Computed values

We ran PBE0-D3(BJ)//ωB97X-D3(BJ) on the gas-phase electron-impact dissociative ionization e + Rh(O2CH)3 → Rh(O2CH)2⁺ + O2CH + 2e (remark: not checked against measurements; a ground state's spin is unsure) and found that its thermochemical threshold energy at 0 K is 12.06 eV.